crystal; symmetry; system; theory; conduction band minimum below the vacuum level [eV]
(001) Ag2CuPSe4 surface; No. 82; Ag (out of AgCu) termination above 2 Se, from the bulk band edges; r2SCAN; 4.36